HSE06 gives polar orthorhombic (Pca21) Hf0.5Zr0.5O2 with Ga on 6.25% of the cation sites and compensating vacancies on 1.56% of the O sites (stress-free, one quasi-random Hf15Zr15Ga2O63 cell, single domain, axis 1 the long one and 3 along the polarization as counted from fluorite) (remark: not checked against measurements) a piezoelectric constant e33 of -1.14 C/m², a piezoelectric constant e31 of -1.91 C/m², a piezoelectric constant e32 of -1.54 C/m², a piezoelectric constant e15 of -0.33 C/m² and a piezoelectric constant e24 of 0.78 C/m².